Simulation summary

t-phase Hf₀.₅Zr₀.₅O₂ (space group P42/nmc) with 12.5 cation% Ti, ε_xx = ε_yy = -2% referred to the polar phase's (001) plane, this phase's own lowest-energy orientation, one SQS realization, Hf₁₄Zr₁₄Ti₄O₆₄
functional: r²SCAN+rVV10
remark: the tetragonal cell is distorted, and is tetragonal only on average
mean Ti charge state from Bader partitioning, positive for electron loss: 2.34 e
mean Hf charge state from Bader partitioning, positive for electron loss: 2.73 e
mean Zr charge state from Bader partitioning, positive for electron loss: 2.69 e
mean O charge state from Bader partitioning, positive for electron loss: -1.33 e